DFT results

When the S-Ni pair (S_Si–Ni_i) in diamond cubic elemental silicon in Fd-3m (charge +1, spin 1/2, about C1 symmetry, nucleus: Si with 4 Si at 2.34 to 2.36 Å, 7.01 Å from the atom with the most spin) is calculated with HSE06 (remark: the isotropic part lacks core polarization), the ²⁹Si a_iso is -16.9 MHz and the axial component b of the ²⁹Si hyperfine tensor (A∥ = a + 2b) is -0.83 MHz.

When Si-site Pd in 4H-carborundum (4H polytype, charge -2, spin 1, on the hexagonal site of Si, about C3v symmetry, nucleus: Si with 4 C at 1.83 to 1.90 Å, 3.07 Å from the atom with the most spin, mean of 6 alike) is calculated with PBEsol on HSE06 geometries (remark: the ground state is unsure; the isotropic part lacks core polarization), the ²⁹Si a_iso is -1.44 MHz and the axial component b of the ²⁹Si hyperfine tensor (A∥ = a + 2b) is -0.26 MHz.